DFT results

At the r2SCAN+rVV10 level, TaCl5 adsorbed on bare bixbyite-structured Y2O3(111) (adsorbed without dissociation, 0.52/nm²) shows a shortest bond from adsorbate Cl to surface Y of 2.89 Å, a shortest bond from adsorbate Ta to surface O of 1.88 Å and a largest change in Ta-Cl bond length on adsorption of 0.377 Å.